[DD-RSH-CAM] orthorhombic Si2CN4 (#41), point defect Nb_C: shortest Nb–N bond length, q = +2 = 1.72 Å, magnitude of the Nb displacement from its lattice site for defect charge +2 = 1.91 Å, shortest Nb–N bond length, q = +1 = 1.74 Å, magnitude of the Nb displacement from its lattice site for defect charge +1 = 1.18 Å, shortest Nb–N bond length, q = -1 = 1.82 Å, magnitude of the Nb displacement from its lattice site for defect charge -1 = 1.21 Å